Computed values

| crystal | space group | method | result |
|---|---|---|---|
| PbMg4S3Se2 | #107 | PET-OMAD-S (machine-learned potential) | formation enthalpy -1.16 eV/atom |
| Y2ScTiO6 | R-3 | mBJ | net magnetization 0.10 μ_B/atom |